crystal	space group	system	functional	result
Ca<sub>2</sub>MgS<sub>3</sub>	Immm, No. 71	-	PET-OMAD-S (machine-learned potential)	K<sub>0</sub> 62 GPa
MgB<sub>2</sub>C<sub>2</sub>	Pnnm, No. 58	at 20 GPa	r2SCAN meta-GGA	frequency of the lowest Γ-point optical mode (negative values denote imaginary frequencies) 187.5 cm-1; average κ<sub>L</sub> at 300 K 74.65 W m-1 K-1; isotropic average of the lattice thermal conductivity tensor at 300 K in the absence of isotopic disorder 86.17 W m-1 K-1
Ga<sub>3</sub>Ni<sub>3</sub>Ru<sub>2</sub>FeMn<sub>3</sub>	Imm2, No. 44	-	SCAN+rVV10	calculated electronic band gap 0.00 eV
NbGaF<sub>6</sub>	Fm-3m, No. 225	-	r2SCAN meta-GGA	hole effective mass (harmonic mean over directions) 0.981 mₑ